S diffusion along the Σ7 (21-30)[0001] symmetric tilt grain boundary in hcp Ru by RPBE (remark: the same calculation in r2SCAN missed its lab check) → energy of substitutional S above the most favourable S configuration there 0.00 eV, ΔE(S_Ru–V_Ru) vs. the lowest-energy S configuration there 0.71 eV, relative energy of the S interstitial or interstitialcy, referenced to the most stable S state there 0.13 eV
Zn-Zr co-doped wurtzite GaN with 8.33% Zn and 8.33% Zr on the cation sites, (0001) film at +2% biaxial strain, one quasi-random Ga40Zn4Zr4N48 cell, single domain by GGA-PBEsol (remark: not checked against measurements) → piezoelectric tensor element e33 1.50 C/m2, piezoelectric tensor element e31 -0.31 C/m2, piezoelectric tensor element e15 -0.18 C/m2, effective e31 of a clamped film -0.81 C/m2
amorphous InGaZnO_x (In/Ga/Zn molar ratio 1/1/4), In atom (with a share of the trapped electrons; neighbours O at 2.10, 2.17, 2.25 and 2.38 Å; nearest metal In at 2.81 Å; 2.42 Å from the defect) at an O vacancy holding one H (charge -1; as H on metal; the missing O was bonded to 1 In, 1 Ga and 2 Zn; nearest metals Ga at 1.9 Å, Zn at 2.1 Å, In at 2.4 Å, Zn at 2.6 Å and In at 3.3 Å) by r²SCAN (remark: not checked against measurements; a learned potential made the glass; it may ionize in a larger cell; metals trap two of the electrons, and in HSE06 such forms are almost never as stable as charge +1; without the cell's charged background, about 0.2 eV higher per unit of positive charge; with the core hole its sign may differ) → initial-state ΔBE(In 1s) vs. the In mean in the defect-free film 0.04 eV, In 1s binding energy shift without final-state effects, relative to the same atom in the absence of the defect -0.24 eV
a single W adatom on Au(111) under 3% of biaxial tension by transition-state theory on RPBE with r²SCAN+rVV10's prefactor (remark: not checked against measurements; a lower site may have been missed; the adatom is metastable, as it's lower once it enters or rearranges the surface) → surface-diffusion hop rate per path, lowest-barrier direction, 25 °C 2.5e+09 s⁻¹, surface-diffusion hop rate per path, lowest-barrier direction, 100 °C 1e+10 s⁻¹, surface-diffusion hop rate per path, lowest-barrier direction, 250 °C 5.4e+10 s⁻¹, surface-diffusion hop rate per path, lowest-barrier direction, 400 °C 1.3e+11 s⁻¹
α-cristobalite SiO₂(101) surface with 4.9 single silanol groups per nm², band of the antisymmetric Hf-Cl stretch of Cl bonded to Hf (one mode per cell) at the reacting site after the step Ta-O-H* + HfCl4 → Ta-O-HfCl3* + HCl (earlier: TaCl5 binds at O-H and loses Cl as HCl, then H2O replaces the grafted group's Cl with OH, releasing HCl (four times)), 1.6 nm² cell by r²SCAN+rVV10 (remark: such values missed their lab check in r2SCAN+rVV10; the product may have lower forms; less sure, as it couples to atoms that were held) → band position (harmonic approximation) 331 cm⁻¹, ω_harm (D in place of H) 327 cm⁻¹
a free-standing (010) film of 6 cation layers cut from antipolar orthorhombic (Pbca) Hf0.5Zr0.5O2, indexed on a 10.0 × 5.2 × 5.1 Å cell, Hf and Zr in alternate planes, with 2 × (O replaced by NH) on each face per 51 Å² cell by one-shot HSE06 on r²SCAN+rVV10 orbitals and geometries (remark: not checked against measurements; the bare film is only metastable; sensitive to the arrangement of H) → ionisation energy change ΔIE from the bare film (bulk band-edge reference, two-face average) -0.84 eV
an extra Tl atom in fluorosilicate glass (SiOF) with 7% F, charge 0, mean over cells' lowest sites by DD-PBE0 on r²SCAN geometries (remark: not checked against measurements; the glass is a bond-switching model) → incorporation energy relative to an isolated Tl atom 0.12 eV
a single Sn adatom on monolayer WSe2 by rev-vdW-DF2 (remark: the same calculation in r2SCAN+rVV10 missed its lab check on metal adatoms) → adatom adsorption energy E_ads (gas-phase atom as zero, negative if bound) -0.979 eV